Within r2SCAN, N-on-O substitutional defect near the amorphous Al$_{2}$O$_{3}$/amorphous In$_{3}$GaZn$_{2}$O$_{8}$ heterointerface (2.4 Å into the amorphous In3GaZn2O8 from interface 1, at a site bonded to 2 Ga + 1 Zn) (remark: one site in one model; one charge is only metastable; the glass itself may hold the carrier; the same calculation in HSE06 missed its lab check) is found to have a trap energy E$_{T}$ − E$_{V}$ for the 0/-1 transition, with respect to the a-In$_{3}$GaZn$_{2}$O$_{8}$ valence band of 1.22 eV.